Calculated properties

[AM05] YAlO3 (No. 74), under uniaxial strain of -0.75% in the [001] direction: effective mass of electrons = 0.79 m_0
[DFT (LDA)] Mo2S2SeTe (No. 156): effective mass of electrons = 0.57 m_0
[DFT (LDA)] BiInGa2O6 (No. 164): effective mass of electrons = 0.24 m_0
[WC] Cd4SeTe3 (No. 25), under biaxial strain of -3% in the (100) plane: effective mass of electrons = 0.05 m_0
[DFT (LDA)] Sc2CS (No. 160): effective mass of electrons = 1.63 m_0
[DFT-PBEsol] Cu4ClI3 (Cm), at 0.5 GPa: effective mass of electrons = 0.18 m_0
[rev-vdW-DF2] Mo4S3Se4Te (No. 156): effective mass of electrons = 0.61 m_0
[RPBE] ferroelectric LiNbO3, under biaxial strain of +1.5% in the (0001) plane (remark: doubtful: the k-points may have missed a band edge, or a crossing of bands): effective mass of electrons = 1.35 m_0
[LAK] Ti2GeSiO8 (No. 12), constrained to the Sn2GeSiO8 lattice: effective mass of electrons = 0.69 m_0
[rSCAN] Li2TaNbO6 (No. 5), under uniaxial strain of +3% in the [001] direction, other dimensions fixed (remark: doubtful): effective mass of electrons = 4.61 m_0
[DFT-PBE] Mg3Sc2N4 (No. 15), constrained to the Mg3Al2N4 lattice: effective mass of electrons = 0.64 m_0
[DFT-PBEsol] LiCu3O2 (No. 166) (remark: doubtful): effective mass of electrons = 1.09 m_0
[DFT (LDA)] PdAs2 (No. 15): effective mass of electrons = 0.20 m_0
[PBEsol+D3(BJ)] spinel CdAl2O4 (Fd-3m), +1.6% uniaxial strain along [001]: effective mass of electrons = 0.30 m_0
[DFT-PBEsol] Pb2ZrSnO6 (No. 99), -2.25% biaxial (100) strain at constant perpendicular cell length: effective mass of electrons = 0.31 m_0
[DFT-PBEsol] Sc3InN4 (No. 166), under uniaxial strain of +1.6% in the [0001] direction: effective mass of electrons = 0.41 m_0
[SCAN] BAl3N4 (No. 8): effective mass of electrons = 0.49 m_0
[DFT-PBEsol] InAlP2 (No. 156): effective mass of electrons = 0.36 m_0
[revPBE] Al4AsSb3 (No. 121): effective mass of electrons = 0.19 m_0
[GFN1-xTB (tight binding)] Mo2SSe3 (P-6m2), -1.5% biaxial strain in the (0001) plane, other dimensions held (remark: doubtful: it relaxed to a cell whose proportions differ from the given one's by over 8%): effective mass of electrons = 1.39 m_0
[DFT-PBEsol] aktashite (Cu6Hg3As4S12), under uniaxial strain of -2% in the [0001] direction: effective mass of electrons = 0.09 m_0
[DFT-PBE] Mg4SeTe3 (No. 156): effective mass of electrons = 0.21 m_0
[DFT-PBEsol] SnSiO4 (No. 12), under biaxial strain of +2% in the (100) plane: effective mass of electrons = 0.56 m_0
[DFT-r2SCAN] Hf2ZrSiO8 (No. 119): effective mass of electrons = 0.61 m_0